Calculated properties

monolayer CuInP2Se6 in the CuInP2S6 structure, biaxial strain ε = -2%, optimized from a polar starting geometry, P↑ by PBEsol in Quantum ESPRESSO on VASP's geometries (remark: not checked against measurements; another form is lower than the polar one) → out-of-plane 2D polarization (positive upward) 2.84 pC/m